DFT results

At the r2SCAN level, the (11-20) surface of TaNb2C2 (R-3m) (d_slab = 4.7 Å) shows a density of states within about 0.2 eV of the Fermi level of 0.714 states/eV per atom. At the PET-MAD-S 1.6 (machine-learned potential) level, the (10-10) surface of W3Mo3Al2 (R32) (10.1 Å film) shows a surface energy of 3.14 J/m². At the PBEsol level, the Au_{Mg} defect in MgAg2GeO4 (I-4) (sublattice concentration 1/4) shows a substitution energy of 6.47 eV. At the PBEsol level, Mg3Pb4Se7 (C2/m) shows a volume of 25.1 Å³ per atom.